## wurtzite gallium nitride, nearest-neighbor Sc_{Ga}–Be_{Ga} pair, charge state 0, Cs symmetry
HSE06 at r2SCAN's lattice results
mean distance from Be to 3 N neighbours (for the defect's Be): 1.695 Å